Computed values

compound & symmetry & case & observed & functional & remark & result \\
\hline
NbPb$_{2}$ & P6$_{2}$22, #180 & substitutional Mo impurity at the Nb site, 16.7% Mo doping & - & r2SCAN+rVV10 & - & density of states within about 0.4 eV of the Fermi level 0.580 states/eV per atom \\
Se$_{3}$TaTeW & P3m1, #156 & neutral Te on the Ta site, calculated in a cell of 24 atoms & - & optB88-vdW & doubtful & density of states within about 0.4 eV of the Fermi level 0.278 states/eV per atom \\
O'3-NaNiO$_{2}$ & - & (100) surface plane, 7.5 Å thick layer & - & DFT (r2SCAN) & doubtful: the cell's symmetry or starting geometry may have kept it from a lower structure & surface energy 1.52 J/m2 \\
PdAl2 & Fm-3m & - & - & r2SCAN+rVV10 & - & volume 17.0 Å³/atom \\
ordered Ge$_{0.25}$Si$_{0.75}$ & P3m1, #156 & (11$\bar{2}$0) surface plane, 3.9-Å-thick slab passivated with hydrogen & - & DFT-PBE & - & distance between the film's outermost nuclei other than H 1.939 Å; shortest distance between two atoms other than H 2.351 Å \\
C$_{3}$GeSi$_{3}$Sn & R3m, #160 & neutral Si monovacancy (site 3 of 3), relative to the pure elements, supercell of 32 atoms & - & DFT (r2SCAN) & doubtful & formation energy -0.31 eV \\
CN$_{7}$Zr$_{8}$ & C2/m, #12 & substitutional B impurity at the N site (site 3 of 4), 7.14% B doping & - & DFT-PBE & - & lattice constant a 21.47 Å; lattice constant b 3.270 Å; lattice constant c 5.671 Å; mean distance from the doped site to its 6 nearest neighbours 2.320 Å; change in volume per atom 1.202 % \\
In & - & (001) slab, around 13 angstroms thick, outermost indium swapped out for aluminum & - & DFT-PBEsol & doubtful & density of states within about 0.2 eV of the Fermi level 0.470 states/eV per atom \\
Sn3PtS8 & P-1 & Cl substituting for S (site 1 of 4), 1 in 16 & - & optB88-vdW & - & calculated gap between filled and empty levels 0.000 eV \\
orthorhombic PtSi & Pnma, #62 & (010) surface plane, 3.6 Å thick layer & PtSi (Pnma): work function = 5.4 eV (approximate mid-value of reported values) & optB88-vdW & - & work function 5.28 eV \\
ordered Ge$_{0.8125}$Si$_{0.1875}$ & Cm, #8 & neutral H at an interstitial site, calculated in a cell of 32 atoms & - & GFN1-xTB (tight binding) & - & calculated gap between filled and empty levels 0.000 eV \\
AuCuSn$_{2}$ & Imm2, #44 & (010) surface plane, 5.3 Å thick layer & - & PW91 & - & density of states within about 0.2 eV of the Fermi level 0.623 states/eV per atom \\